At the PBEsol level, Bi2FeO6Ti (#148) ((0001)-plane biaxial strain: -1.5%) shows a computed electronic band gap of 0.00 eV.
According to PBEsol, AlAs2In3N2 (#8) has a DOS near E_F (about ±0.2 eV) of 0.060 states/eV per atom.
According to LDA, CoPtSi2Sr2 (#115) has a cell volume per atom of 21.6 Å3/atom.
At the PBEsol level, Bi2O6Se (#64) shows a cell volume per atom of 12.4 Å3/atom.
At the GW (G₀W₀@r²SCAN) level, F8TlV (#38) (constrained to the TlNbF8 lattice) shows a computed min. direct gap of 4.971 eV and a median of the optical transition energies of 9.210 eV.
At the r2SCAN level, bismuth sulfide (#159) ((0001)-plane biaxial strain: -1.6%) shows a direction-averaged hole mass m_h (harmonic mean) of 0.579 mₑ, a strain-induced change in total energy of 2.845 meV per atom and an avg. in-plane stress (+ = tension) of -1.017 GPa.
At the LDA level, AlAs2B5N4 (#146) shows an effective mass of electrons of 0.92 mₑ.
According to M08-HX, In3SSe2 (#156) has a computed min. direct gap of 3.349 eV.
According to LDA, C3H12AlN (#160) ((11-20)-plane biaxial strain: +2.4%) has an effective mass of electrons of 1.81 mₑ.
According to PBEsol, AuCuBr6 (R-3) (-2% biaxial strain in the (0001) plane) has a cell volume per atom of 25.6 Å3/atom.
At the HISS level, CH3F2NOS (#2) shows a computed min. direct gap of 7.991 eV.
At the PBEsol level, La2PPt8 (#38) shows a DOS near E_F (about ±0.4 eV) of 0.451 states/eV per atom.